DFT results

| Crystal | Space group | Functional | Result | experimental value |
|---|---|---|---|---|
| beta-NaHSO<sub>4</sub> | - | HSE06 | computed VBM–CBM gap 7.65 eV | - |
| Sr<sub>2</sub>Pt<sub>2</sub>In<sub>3</sub> | C2/m, no. 12 | r2SCAN | plasma energy ħω_p 3.95 eV; root mean square (RMS) electron velocity on the Fermi surface 6.12 ×10⁵ m/s; interconnect figure of merit ρλ 21.1 ×10⁻¹⁶ Ω m²; lowest plasma frequency ω<sub>p</sub> 2.98 eV; ω<sub>p</sub>,max 4.75 eV; electrical resistivity times electron mean free path (ρ·λ) for transport along the best axis 16.2 ×10⁻¹⁶ Ω m² | - |
| AgAs2O6 | C2/c | r2SCAN | mean local plus induced spin moment per Ag atom 1 Bohr magnetons | - |
| HoFeO3 | Pnma | r²SCAN+U | shear elastic modulus 92.6 GPa; E-modulus 240 GPa; Poisson's ratio ν 0.30; density ρ 8.01 g/cm3; modulus of hydrostatic compression 197 GPa; Ranganathan–Ostoja-Starzewski anisotropy index 0.13 | density 7.96 g/cm³ (orthorhombic perovskite) |
| La<sub>3</sub>AsTe<sub>6</sub> | Cmc2<sub>1</sub>, no. 36 | r²SCAN+rVV10 shifted to the HSE06 gap | computed offset of the absorption onset above the band gap 0.18 eV; E<sub>onset</sub> (direct absorption, α = 10/μm) 1.74 eV; 589 nm absorption coefficient due to k-conserving transitions 19 per μm; ideal solar conversion efficiency of a 0.5 micron thick PV cell without phonon-assisted absorption 27.2 % | - |
| Am(IO<sub>3</sub>)<sub>3</sub> | P2<sub>1</sub>/c, no. 14 | r2SCAN | m<sub>e</sub>* (2° from [100]) 13 m0 | - |
| YAu<sub>2</sub>InGa | P4/nmm, no. 129 | r2SCAN | absorptive part ε<sub>2</sub> of the interband dielectric function averaged from 800 to 2500 nm 25 | - |
| Ba2CdP2 | Cmc21 | r²SCAN+rVV10 | bulk modulus K 43 GPa | - |
| FrLaZnTe<sub>3</sub> | Cmcm, no. 63 | r²SCAN+rVV10 | d<sub>NN</sub>(Zn–Te) 2.64 Å; d<sub>NN</sub>(La–Te) 3.18 Å; d<sub>NN</sub>(Fr–Te) 3.89 Å | - |
| CdWSbO<sub>6</sub> | P4<sub>2</sub>nm, no. 102 | r²SCAN+U | net magnetization 0.00 μ_B/atom | - |
| Cr<sub>3</sub>GaC<sub>2</sub> | P6<sub>3</sub>/mmc, no. 194 | r2SCAN | C11 205 GPa; C12 134 GPa; C13 96.8 GPa; C33 286 GPa; C44 106 GPa | - |
| Mg<sub>2</sub>GaBi | P4/mmm, no. 123 | r2SCAN | 400–700 nm absorption cross section per volume of a sphere in water in the small-particle limit 11 μm²/μm³; 700–1350 nm absorption cross section per volume of a sphere in water in the small-particle limit 3.3 μm²/μm³ | - |